DFT results

crystal, symmetry, system, theory, lowest optical phonon at the zone centre (negative if imaginary) [cm⁻¹]
CoPt, P4/mmm, on the lattice of PdPt, EAM (force field), 127.1
orthorhombic Ni2Pt3MnPd2, "Cmmm, No. 65", -, PET-OMat-S (machine-learned potential), 58.77